Simulation summary

## aluminum oxide (AlO) [I4/mmm, No. 139]
HSE06 results
lattice constant a: 3.503 Å
lattice constant c: 8.304 Å
density: 2.802 g/cm³
mean distance to the nearest neighbour: 1.916 Å
mean distance from Al to its 4 nearest neighbours: 1.916 Å

## SrMgZnGa<sub>2</sub> intermetallic [I-4m2, No. 119], at 4 GPa
r2SCAN results
lattice constant a: 4.298 Å
lattice constant c: 11.08 Å
density: 5.141 g/cm³
mean distance to the nearest neighbour: 2.703 Å
shortest distance from Sr to its first shell of neighbours: 3.282 Å
longest distance from Sr to its first shell of neighbours: 3.506 Å

## Nb8Ag [I4/mmm], +0.5% biaxial strain in the (001) plane
r2SCAN results
lattice constant a: 9.819 Å
lattice constant c: 3.374 Å
density: 8.688 g/cm³
mean distance to the nearest neighbour: 2.833 Å
shortest distance from Ag to its first shell of neighbours: 2.901 Å
longest distance from Ag to its first shell of neighbours: 3.374 Å

## orthorhombic MoNbP4Ta2 [Pmm2, orthorhombic]
r2SCAN results
lattice constant a: 3.271 Å
lattice constant b: 6.611 Å
lattice constant c: 5.731 Å
density: 9.038 g/cm³
mean distance to the nearest neighbour: 2.504 Å

## sodium oxide (Na<sub>2</sub>O) [Fm-3m, No. 225]
PBEsol results
lattice constant a: 5.529 Å
density: 2.435 g/cm³
mean distance to the nearest neighbour: 2.394 Å
mean distance from O to its 8 nearest neighbours: 2.394 Å
experimental value: a = 5.56 Å (cF12), density = 2.36 g/cm³

## BaI2 [I4/mmm]
r2SCAN+D3(BJ) results
lattice constant a: 5.843 Å
lattice constant c: 8.265 Å
density: 4.603 g/cm³
mean distance to the nearest neighbour: 3.578 Å
mean distance from I to its 4 nearest neighbours: 3.578 Å
experimental value: BaI2 (orthorhombic, Pnma): density = 5.15 g/cm³ (298 K)

## half-Heusler HfPtGe [F-43m, No. 216], +0.8% biaxial strain in the (111) plane
r2SCAN results
lattice constant a: 6.148 Å
density: 12.76 g/cm³
mean distance to the nearest neighbour: 2.645 Å
shortest distance from Ge to its first shell of neighbours: 2.642 Å
longest distance from Ge to its first shell of neighbours: 2.669 Å
strain normal to the (111) plane: -0.601 %

## strontium scandium oxide (SrSc<sub>2</sub>O<sub>4</sub>) [Ama2, No. 40], -0.5% biaxial strain in the (010) plane
r2SCAN results
lattice constant a: 8.708 Å
lattice constant b: 9.521 Å
lattice constant c: 5.711 Å
density: 3.389 g/cm³
mean distance to the nearest neighbour: 2.033 Å
shortest distance from Sr to its first shell of neighbours: 2.435 Å
experimental value: unstrained SrSc2O4 (Pnma): density = 4.59 g/cm³